First-principles data

When TaNbV3 [Cm, monoclinic] is calculated with SevenNet-0 (machine-learned potential) (remark: without LO-TO splitting), the top zone-centre optical mode is 225 1/cm.
When LaYCN2O2 [P3m1, trigonal] (at 5 gigapascals) is calculated with SevenNet-l3i5 (machine-learned potential) (remark: without LO-TO splitting), the top zone-centre optical mode is 2211 1/cm.
We ran DFT (r2SCAN) on magnesium molybdate (MgMoO4) [C2/c, monoclinic] (remark: without LO-TO splitting) and found that its top zone-centre optical mode is 887 1/cm.
When SrMn2Sb2 [I4/mmm] (at 0.5 GPa) is calculated with DFT (r2SCAN) (remark: without LO-TO splitting), the top zone-centre optical mode is 211 1/cm.
When HfZrTi2P2 [I4mm, tetragonal] is calculated with DFT (r2SCAN) (remark: without LO-TO splitting), the top zone-centre optical mode is 387 1/cm.
We ran DFT (PBEsol) on Y2AgCu3 [P4mm, tetragonal] (remark: without LO-TO splitting) and found that its top zone-centre optical mode is 202 1/cm.
When MgAl2TiO6 [R3] (-1.2% uniaxial strain along [0001]) is calculated with DFT (PBEsol) (remark: without LO-TO splitting), the top zone-centre optical mode is 713 1/cm.
When K2CaSn2S4 [C2/m, monoclinic] (+2.4% (100) biaxial strain) is calculated with DFT (PBEsol) (remark: without LO-TO splitting), the top zone-centre optical mode is 310 1/cm.
We ran GFN1-xTB (tight binding) on Pb4SSe2Te [P4/mmm, tetragonal] (+1% (001) biaxial strain) (remark: without LO-TO splitting) and found that its top zone-centre optical mode is 248 1/cm.
We ran revPBE0 on TlZnRhI6 [P312, trigonal] (in the unit cell of TlCdRhI6) (remark: without LO-TO splitting) and found that its top zone-centre optical mode is 198 1/cm.
We ran DFT (r2SCAN) on SrSe3 [Pc] (remark: without LO-TO splitting) and found that its top zone-centre optical mode is 258 1/cm.
When TiAg [P4/mmm, tetragonal] is calculated with PET-MAD-S 1.6 (machine-learned potential) (remark: without LO-TO splitting), the top zone-centre optical mode is 216 1/cm.